Compound, Space group, Functional, Remark, Result
Cd3Nd, Fm-3m, HSE12, "not the ground state; doubtful: the run may have ended in a false, metastable or unconverged electronic or spin state", density of states within about 0.4 eV of the Fermi level 0.938 states/eV per atom; spin polarisation near the Fermi level 56.83 %; largest spin moment on one atom 3.771 μB
ZrTaSi2, Pmc21, DFT (LDA), -, density of states within about 0.4 eV of the Fermi level 0.443 states/eV per atom